Formula & Space group & Functional & Remark & net magnetic moment μ [Bohr magnetons per atom] \\
\hline
trigonal ordered Cs1.5Li1.5As & P-3m1 & r2SCAN & - & 0.00 \\
LuThPd2 & Pmma & r2SCAN & - & 0.00 \\
monoclinic ZrSnO3 & C2/m & PBE & - & 0.00 \\
K5Ag3F12 & R-3 & r2SCAN & - & 0.00 \\
CsMoP2Te7 & C2 & r2SCAN & - & 0.00 \\
triclinic RuBr2Cl6 & P-1 & optB86b-vdW & - & 0.00 \\
hexagonal TlSr2Ta3O11 & P63/m & HSE06 & - & 0.00 \\
hexagonal URuSb & P-62m & PBE & - & 0.71 \\
spinel cobalt orthotitanate & Fd-3m & r2SCAN+rVV10 & - & 0.00 \\
Li6BaNiO6 & R-3m & PBE & - & 0.00 \\
rhombohedral Ag2RuSbO6 & R-3 & r2SCAN & - & 0.00 \\
Sc2Mn & I4/mcm & PBE & - & 0.49 \\
orthorhombic Co3OF4 & Cmcm & r2SCAN+U & - & 0.00 \\
Ta4VC5 & I4/m & r2SCAN+rVV10 & - & 0.00 \\
UNi3B2 & P6/mmm & r2SCAN & the magnetic order is undecided & 0.50 \\
cubic MnRhZn2 & Fm-3m & r2SCAN & - & 0.00 \\
rhombohedral FeAlBr6 & R3 & r2SCAN & - & 0.00 \\
AgInTe2 & Ibam & r2SCAN+rVV10 & - & 0.00 \\
monoclinic Rb3LuBr6 & P21/c & r2SCAN+rVV10 & - & 0.00 \\
orthorhombic CaCu5As3 & Cmcm & r2SCAN+rVV10 & - & 0.00 \\
hexagonal LaCeTeF4 & P63mc & r2SCAN+U & the magnetic order is undecided & 0.14 \\
trigonal MgHfF6 & P312 & r2SCAN0 & - & 0.00 \\
orthorhombic ScAl & Cmcm & r2SCAN & - & 0.17 \\
monoclinic LiAgCrF6 & C2/c & r2SCAN+U & - & 0.44 \\
hexagonal LiBaBi & P-62m & r2SCAN & - & 0.00 \\
D023 MnPd3 & I4/mmm & r2SCAN & - & 0.00 \\
MnO2 & I4/m & r2SCAN+U & - & 0.00 \\
NaIrSe2 & R-3m & r2SCAN+rVV10 & - & 0.00 \\
hexagonal UNi2Be3 & P6/mmm & r2SCAN & the magnetic order is undecided & 0.44 \\
cubic Th8C & Fm-3m & r2SCAN+rVV10 & - & 0.00 \\
monoclinic K3NCl6 & C2/m & r2SCAN & - & 0.00 \\
monoclinic YMnFeO4 & P21/m & r2SCAN & - & 0.00 \\